non-crystalline SiCN hydrogenated to 21 at.% H (cell formula Si46N32C26H28), reaction Si-N + HCl → Si-Cl + H-N of one molecule with one Si-N bond, at one 1.71 Å bond picked for a low transition state and as typical, with the attacked Si bonded to 1 H and 3 N, and the leaving N to 1 H and 2 Si at angles of 92° and 131° to the bond
functional: r2SCAN+rVV10
remark: the glass is a bond-switching model; this glass's gap and easiest reactions may be those of defects; the highest of 2 saddles; the attacked bond doesn't fully break
zero-point energy (ZPE) contribution to the transition state energy, referenced to the isolated molecule and the empty glass: 0.01 eV